Simulation summary

compound & symmetry & system & functional & energy relative to the CuPt type structure [meV/atom] \\
\hline
B2 TiCu & - & relaxed from the CsCl structure type & MACE-MPA-0 (machine-learned potential) & -135.8 \\
Ag1 Au1 & P-6m2, hexagonal & - & PET-OMAD-S (machine-learned potential) & 5.52 \\
Fe1 Ni1 & Pm-3m, cubic & - & PET-OMat-S (machine-learned potential) & 87.57 \\